Calculated properties

the hexagonal NbN(10-10)/monoclinic Ag2SiS3(001) interface was studied in r2SCAN+rVV10 (remark: this method failed a lab check: work of separation), where its work of interfacial separation equals 0.505 J/m².